{"compound": "rhombohedral MgCr3Fe2O8 (magnesium chromium iron oxide)", "space_group": "R3m", "system": "neutral Vac_O (next to 2 Cr and 2 Fe), 28-atom cell, from the pure elements", "method": "PBEsol", "ΔE_f [eV]": 4.8}
{"compound": "tetragonal RhLaPF", "space_group": "P4/nmm", "system": "neutral Vac_F, 32-atom cell, from the pure elements", "method": "PET-MAD-S 1.6 (machine-learned potential)", "ΔE_f [eV]": 6.4}
{"compound": "monoclinic BiSn2SbSe5", "space_group": "Cm", "system": "neutral Vac_Se (site 4 of 5), 36-atom cell, from the pure elements", "method": "PBEsol", "ΔE_f [eV]": 1.7}
{"compound": "Cd8S6SeTe", "space_group": "R3m", "system": "neutral Cd vacancy (site 7 of 8), 48-atom cell, from the pure elements", "method": "PBEsol", "ΔE_f [eV]": 3.6}
{"compound": "trigonal SnCd2S2Se", "space_group": "P3m1", "system": "neutral S_Sn, 24-atom cell, from the pure elements", "method": "r2SCAN", "ΔE_f [eV]": 1.8}
{"compound": "tetragonal intermetallic Ba2Ir3AgSn4", "space_group": "P-4m2", "system": "neutral Ir_i, 30-atom cell, from the pure elements", "method": "PBEsol", "ΔE_f [eV]": 1.2}
{"compound": "rhombohedral PdNi3Se6 (palladium nickel selenide)", "space_group": "R3", "system": "neutral Vac_Ni (site 2 of 3), 30-atom cell, from the pure elements", "method": "r2SCAN+rVV10", "ΔE_f [eV]": 1.5}
{"compound": "TiMn2S6 (titanium manganese sulfide)", "system": "neutral Vac_Mn in a sheet, 27-atom cell, from the pure elements", "method": "PBEsol", "ΔE_f [eV]": 3.8}
{"compound": "triclinic BaBiBO4 (barium bismuth oxyborate)", "space_group": "P-1", "system": "neutral Vac_O (site 1 of 3), 28-atom cell, from the pure elements", "method": "PBEsol", "ΔE_f [eV]": 5.5}
{"compound": "monoclinic In2PSb", "space_group": "Pm", "system": "neutral Vac_In (site 5 of 6), 24-atom cell, from the pure elements", "method": "r2SCAN+D3(BJ)-ATM", "ΔE_f [eV]": 3.3}
{"compound": "Ca2Pd2Cu", "space_group": "Immm", "system": "neutral Ca vacancy, 30-atom cell, from the pure elements", "method": "PBEsol", "ΔE_f [eV]": 2.7}
{"compound": "rhombohedral In3Ga3Al2As8 (indium gallium aluminum arsenide)", "space_group": "R3m", "system": "neutral Al_In (site 1 of 3), 64-atom cell, from the pure elements", "method": "MACE-MPA-0 (machine-learned potential)", "ΔE_f [eV]": -0.6}
{"compound": "CaZn11", "space_group": "I41/amd", "system": "neutral Zn vacancy (site 3 of 3), 24-atom cell, Ca-rich", "method": "OFR2", "remark": "doubtful: it includes the strain energy of another functional's geometry", "ΔE_f [eV]": 0.6}
{"compound": "cubic intermetallic HfRuRhIn", "space_group": "F-43m", "system": "neutral Vac_Hf, 32-atom cell, from the pure elements", "method": "PBEsol", "ΔE_f [eV]": 5.0}
{"compound": "orthorhombic ZrSb (zirconium antimonide)", "space_group": "Cmcm", "system": "neutral Vac_Sb (9-fold site), 36-atom cell, Sb-rich", "method": "LDA", "remark": "doubtful: it includes the strain energy of another functional's geometry", "ΔE_f [eV]": 3.3}
{"compound": "orthorhombic intermetallic Hf5IrNi2", "space_group": "Fmmm", "system": "neutral Vac_Hf (15-fold site), 32-atom cell, from the pure elements", "method": "HSE06", "remark": "doubtful: it includes the strain energy of another functional's geometry", "ΔE_f [eV]": 2.7}